GGA-PBEsol gives Ti3FePdNi3 (space group P4mm) (with the lattice vectors of Mn3FePdNi3) a density of states within about 0.2 eV of the Fermi level of 1.228 states/eV per atom, a spin polarisation near the Fermi level of -12.45 % and a largest spin moment on one atom of 2.759 μB. optB86b-vdW gives ordered ZrS1.5Se0.5 (space group Fmm2) (under 12 GPa) a density of states within about 0.2 eV of the Fermi level of 0.424 states/eV per atom. rMS-RPBEl predicts that HfCo4Ge3 (space group I4/mmm) has a density of states within about 0.2 eV of the Fermi level of 0.521 states/eV per atom, a spin polarisation near the Fermi level of -10.45 % and a largest spin moment on one atom of 0.622 μB. TM gives Nb2WCo4Ag (space group Pmmm) a density of states within about 0.2 eV of the Fermi level of 0.906 states/eV per atom. GGA-PBEsol predicts that KNaNb2Se6 (space group Pmm2) has a density of states within about 0.2 eV of the Fermi level of 0.123 states/eV per atom. SCAN predicts that T′-lanthanum copper oxide (space group I4/mmm) has a density of states within about 0.2 eV of the Fermi level of 0.106 states/eV per atom. vdW-DF-cx predicts that MnS2 (space group P-3m1) has a density of states within about 0.2 eV of the Fermi level of 0.510 states/eV per atom, a mean Fermi velocity of 2.685 10⁵ m/s, a spin polarisation near the Fermi level of -25.32 % and a largest spin moment on one atom of 2.803 μB. In the lab, MnS2 (pyrite, Pa-3) shows an ordered moment of 5 μB (for Mn). r²SCAN predicts that Y3Pd2In3 (space group P-62m) (ε_biax = -2.4% in the (0001) plane) (remark: doubtful) has a density of states within about 0.2 eV of the Fermi level of 0.650 states/eV per atom and an energy relative to the unstrained cell of 9.671 meV/atom. MS-B86bl predicts that Pd6AgAl2 (space group Fmmm) has a density of states within about 0.2 eV of the Fermi level of 0.355 states/eV per atom. r²SCAN gives AgCoCu2Al6 (space group P3m1) a density of states within about 0.2 eV of the Fermi level of 0.185 states/eV per atom. LDA predicts that Ta5Ag3 (space group C2/m) (ε_biax = -0.8% in the (010) plane) has a density of states within about 0.2 eV of the Fermi level of 0.859 states/eV per atom. LDA gives Nb3V3RhGa (space group R3) a density of states within about 0.2 eV of the Fermi level of 1.244 states/eV per atom. OFR2 predicts that LaYAsSb (space group R3m) has a density of states within about 0.2 eV of the Fermi level of 0.124 states/eV per atom. HSE predicts that Sc4RhCo2Hg (space group R-3m) (ε_biax = +1.2% in the (0001) plane) has a density of states within about 0.2 eV of the Fermi level of 0.370 states/eV per atom, a spin polarisation near the Fermi level of 6.50 % and a largest spin moment on one atom of 1.829 μB. GGA-PBEsol predicts that CuMoFe2Pt4 (space group P4/mmm) (+1.5% biaxial strain parallel to (001), zero out-of-plane strain) has a density of states within about 0.2 eV of the Fermi level of 0.668 states/eV per atom, a spin polarisation near the Fermi level of -18.82 % and a largest spin moment on one atom of 3.003 μB. GGA-PBEsol gives Nb4P5 (space group I4/m) a density of states within about 0.2 eV of the Fermi level of 0.550 states/eV per atom. r²SCAN predicts that Au3AgSn3 (space group Cm) (-0.5% biaxial strain in the (100) plane) has a density of states within about 0.2 eV of the Fermi level of 0.351 states/eV per atom, an energy relative to the unstrained cell of 0.273 meV/atom and a mean in-plane stress, positive in tension of -0.434 GPa. r2SCAN+rVV10 predicts that Sc4As2PSe (space group P4/mmm) has a density of states within about 0.2 eV of the Fermi level of 0.212 states/eV per atom. r²SCAN gives W3Sn (space group Pm-3n) a density of states within about 0.2 eV of the Fermi level of 0.509 states/eV per atom. LDA gives Mn2Rh3Sb (space group P-3m1) a density of states within about 0.2 eV of the Fermi level of 0.643 states/eV per atom, a spin polarisation near the Fermi level of -10.89 % and a largest spin moment on one atom of 3.831 μB. GGA-PBEsol predicts that ordered PtSi0.25Ge0.75 (space group R3m) (with the lattice vectors of Sn4SiGe3) (remark: doubtful: a control may not isolate what it is meant to, or may not be quite as described) has a density of states within about 0.2 eV of the Fermi level of 0.303 states/eV per atom. HSE gives Cu2Ga3Sn (space group Cmmm) a density of states within about 0.2 eV of the Fermi level of 0.296 states/eV per atom. LAK predicts that SCOC (Sr2CuO2Cl2) (space group I4/mmm) has a density of states within about 0.2 eV of the Fermi level of 0.120 states/eV per atom. r²SCAN gives MgLa2NiIn (space group P4/mmm) (under +1.5% shear between [110] and [001]) a density of states within about 0.2 eV of the Fermi level of 0.777 states/eV per atom, an energy relative to the unstrained cell of 0.467 meV/atom and a shear stress of 0.352 GPa.